Simulation summary

transition-state theory on r2SCAN+rVV10 gives the reaction AlMe3 → AlMe2* + Me* (AlMe3 = trimethylaluminium) at a full inhibitor layer of (dimethylamino)trimethylsilane (bound by SiMe3(NMe2) → SiC5H14N* + ½ H2; 2.0 per nm²) on bare W(110) (1.48 nm² cell, gas at 10 Pa) (remark: not checked against measurements; with estimated vibrations) a log10 of the forward rate per site in s⁻¹, ignoring the reverse reaction (250 °C) of 4.4.
rev-vdW-DF2 gives the reaction RuF5* → RuF4* + F* on Ru(0001) (remark: this method missed its lab check) an activation barrier from the adsorbed reactant of 0.29 eV and an energy of the transition state relative to the gas-phase reactant of -4.14 eV.